Computed values

formula & space group & case & theory & remark & result \\
\hline
cubic Mo15 Ta1 & Pm$\bar{3}$m, #221 & neutral hydrogen interstitial, 32-atom cell, Ta-rich & DFT-PBEsol & - & formation enthalpy 0.46 eV \\
trigonal Ba1 F6 V2 & P$\bar{3}$1m, #162 & (11$\bar{2}$0) facet, 8.3 Å film & DFT-PBEsol & not the ground state & calculated energy gap 0.40 eV \\
Nb2Te & P4/nmm & - & r2SCAN+D3(BJ) & - & density of states within about 0.2 eV of the Fermi energy 0.683 states/eV per atom \\
tetragonal Co2 Rh1 & P4/nmm, #129 & (001) facet, 10.4 Å film & SevenNet-l3i5 (machine-learned potential) & - & surface energy σ 1.33 J/m^2 \\
tetragonal ordered Hf$_{0.25}$Zr$_{0.75}$InN$_2$ & I4mm, #107 & - & BEEF-vdW & - & density of states within about 0.4 eV of the Fermi energy 0.186 states/eV per atom \\
monoclinic Al4 As1 Cd1 P2 Sb1 Se1 & Pm, #6 & - & r2SCAN+D3(BJ) & doubtful: it includes the strain energy of another functional's geometry & ΔH$_{mix}$ relative to CdAl$_4$SbAs$_3$Se (Pm) and CdAl$_4$SbP$_3$Se (Pm) -0.283 meV per atom \\
rhombohedral N2 Zr3 & R3m, #160 & (11$\bar{2}$0) facet, 8.0 Å film & DFT-r2SCAN & - & density of states within about 0.2 eV of the Fermi energy 0.661 states/eV per atom \\
ZrS2I2 & - & Br substituting for I in a sheet, 1 in 12 & DFT-HSE06 & - & lattice parameter along the a axis 7.320 Å; length of lattice vector b 12.39 Å; height difference Δz between the highest and lowest atoms 3.976 Å; average distance from the dopant site to its 2 nearest neighbors 2.781 Å; ΔA$_{atom}$/A$_{atom}$ -0.856 % \\
tetragonal Mo6 Ni1 Pt1 & P4/mmm, #123 & - & vdW-DF3-opt1 & - & density of states within about 0.4 eV of the Fermi energy 0.896 states/eV per atom \\
Ba2Ag5BiS6 & C2/m & Se substituting for S (next to 1 Ag, 3 Ba and 2 Bi), 1 in 18 & DFT-r2SCAN & - & lattice parameter along the a axis 13.88 Å; length of lattice vector b 4.248 Å; c-axis length 11.36 Å; average distance from the dopant site to its 6 nearest neighbors 3.090 Å; change in cell volume per atom 0.525 % \\
rhombohedral C1 N3 Ti2 V2 & R$\bar{3}$m, #166 & - & MACE-MPA-0 (machine-learned potential) & - & compression modulus 268 GPa \\
rhombohedral As1 Hg1 P1 & R3m, #160 & (11$\bar{2}$0) facet, 5.1 Å film & HISS & - & calculated energy gap 1.06 eV \\
orthorhombic Bi1 O8 Sb1 Sc2 & Cmmm, #65 & (010) facet, 3.5 Å film & DFT-r2SCAN & - & calculated energy gap 1.51 eV \\
Sn2HfF8 & - & Ga substituting for Sn in a sheet, 1 in 8 & HISS & - & calculated largest energy gap near the Fermi level 3.203 eV; calculated energy separation between the highest filled and lowest empty states 3.203 eV; total magnetic moment per cell 1 μB; maximum local spin moment 0.239 μB \\
monoclinic S2 Sn1 Te2 Zr1 & Pm, #6 & ultrathin sheet, 5 layers & HSEsol & doubtful & workfunction 5.69 eV \\
hexagonal Mg3 Rh2 Ru1 Sn3 & P$\bar{6}$2m, #189 & (10$\bar{1}$0) facet, 13.0 Å film & DFT-PBEsol & - & calculated energy gap 0.00 eV \\